Simulation summary

We ran HSE06 on Li$_3$BrI$_2$ (Imm2) and found that its ΔH$_f$ is -1.52 eV per atom.

When TiNiCo2Al10 (I4/mmm) is calculated with HSE06 (remark: doubtful: it includes the strain energy of another functional's geometry), the ΔH$_f$ is -0.31 eV per atom.

When GaSc$_4$GeC$_2$ (P-6m2) is calculated with MACE-MPA-0 (machine-learned potential), the ΔH$_f$ is -0.62 eV per atom.

When NbTa$_4$C$_4$ (I4/m) is calculated with rMS-RPBEl (remark: doubtful: it includes the strain energy of another functional's geometry), the ΔH$_f$ is -0.63 eV per atom.

We ran LDA on Al3InGa6P10 (P1) (remark: doubtful: it includes the strain energy of another functional's geometry) and found that its ΔH$_f$ is -0.44 eV per atom.

We ran HSE06 on HgAg$_2$SiOTe$_2$Se (Cm) and found that its ΔH$_f$ is -0.48 eV per atom.

When HgCd$_4$O$_5$ (I4/m) is calculated with HSE06 (remark: doubtful: it includes the strain energy of another functional's geometry), the ΔH$_f$ is -0.86 eV per atom.

When Li4OBrCl (Cmcm) is calculated with LDA, the ΔH$_f$ is -2.00 eV per atom.

When BaCuSeF (P4/nmm) is calculated with PBEsol, the ΔH$_f$ is -2.05 eV per atom.

We ran PBEsol on In$_2$NiPd (Fm-3m) and found that its ΔH$_f$ is -0.30 eV per atom.

We ran r²SCAN+rVV10 on InBi$_2$SbSTe$_5$ (Pm) (remark: doubtful: it includes the strain energy of another functional's geometry) and found that its ΔH$_f$ is -0.28 eV per atom.

We ran PET-OMat-S (machine-learned potential) on Ti2Nb2GaC3 (P63/mmc) and found that its ΔH$_f$ is -0.71 eV per atom.

We ran HSE06 on MoW$_4$ (I4/m) (remark: doubtful: it includes the strain energy of another functional's geometry) and found that its ΔH$_f$ is 0.00 eV per atom.

We ran TPSS on Cs7Fe4F15 (P21/c) (remark: doubtful: it includes the strain energy of another functional's geometry) and found that its ΔH$_f$ is -2.39 eV per atom.

When AlTlSe$_2$ (I4/mcm) is calculated with MS0, the ΔH$_f$ is -0.79 eV per atom.

When PbSnFeLiO$_6$ (R3) is calculated with SCAN (remark: doubtful: it includes the strain energy of another functional's geometry), the ΔH$_f$ is -1.59 eV per atom.

We ran HSE06 on Y$_2$SiS (I4$_1$/amd) (remark: doubtful: it includes the strain energy of another functional's geometry) and found that its ΔH$_f$ is -1.60 eV per atom.

When HfZrNb2Se6Te2 (Pm) is calculated with LDA (remark: doubtful: it includes the strain energy of another functional's geometry), the ΔH$_f$ is -0.97 eV per atom.

We ran PBEsol on HfZr2TiS2O6 (C2) and found that its ΔH$_f$ is -2.70 eV per atom.

When Sb$_2$Ge$_2$O$_7$ (C2/m) is calculated with HSE06, the ΔH$_f$ is -1.45 eV per atom.

When GaIn$_8$ (I4/mmm) is calculated with PBEsol, the ΔH$_f$ is 0.01 eV per atom.

When Rh$_4$VMg$_3$ (R-3m) is calculated with PET-OMat-S (machine-learned potential), the ΔH$_f$ is -0.50 eV per atom.

We ran r2SCAN on La6SbBiAs4 (C2) (remark: doubtful: it includes the strain energy of another functional's geometry) and found that its ΔH$_f$ is -1.67 eV per atom.

We ran r²SCAN+D4 on MgCsI$_3$ (P6$_3$/mmc) (remark: doubtful: it includes the strain energy of another functional's geometry) and found that its ΔH$_f$ is -1.68 eV per atom.